Simulation summary

We ran hybrid DFT (HSE06) on AgO4PSr (Cmcm) and found that its formation energy is -2.27 eV/atom.
When intermetallic CaRh2TlSn (I4mm) (P = 5 GPa) is calculated with DFT (PBEsol), the computed band gap is 0.00 eV.
When Ca2GeSe4Sn (P2/m) is calculated with DFT (PBEsol), the volume is 25.1 Å³/atom.
When the magnesium tin selenide Mg3SnSe4 (P4/mmm) is calculated with TASK, the computed smallest direct gap is 0.428 eV.
We ran hybrid DFT (HSE06) on the magnesium aluminum titanium oxide MgAl2TiO6 (R3) (uniaxial ε_[0001] = -3.6%, ε_⊥ = 0) (remark: without LO-TO splitting) and found that its highest zone-center phonon frequency is 766 cm-1.
We ran N12 on intermetallic Ta5Pt (C2/m) (biaxial ε_∥ = +0.75%, (100) plane) and found that its volume is 17.3 Å³/atom.
When the barium lanthanum tantalum oxide Ba2LaTaO6 (C2/m) (biaxial ε_∥ = -1%, (001) plane) is calculated with vdW-DF2, the volume is 17.2 Å³/atom.
When Cu2CdSnSe2Te2 (Fmm2) is calculated with DFT (LDA), the density of states within about 0.4 eV of the Fermi level is 0.145 states/eV per atom.
When intermetallic NiAu2Zn3 (P4/mmm) is calculated with SevenNet-0 (machine-learned potential) (remark: doubtful: it relaxed to a cell whose proportions differ from the given one's by over 8%), the elastic constant C44 is 4.20 GPa, the Poisson's ratio (Hill average) is 0.475, the longitudinal speed of sound in a polycrystal is 3.272 km/s, the transverse speed of sound in a polycrystal is 0.715 km/s and the elastic Debye temperature is 98.99 K.
When LaAuAs (I41md) is calculated with DFT (r2SCAN) (remark: without LO-TO splitting), the highest zone-center phonon frequency is 207 cm-1.
We ran DFT (PBEsol) on CaMgIn (P4/nmm) (at 2 GPa) (remark: doubtful) and found that its density of states within about 0.2 eV of the Fermi level is 0.393 states/eV per atom.
We ran hybrid DFT (HSE06) on BiOPSr4 (I4mm) and found that its computed band gap is 1.71 eV.